Computed values

- Sb2SnTe4 (R-3m): r2SCAN+rVV10 E_f -0.18 eV/atom; vs experiment: formation enthalpy -143.6 kJ/mol (298 K, EMF measurements)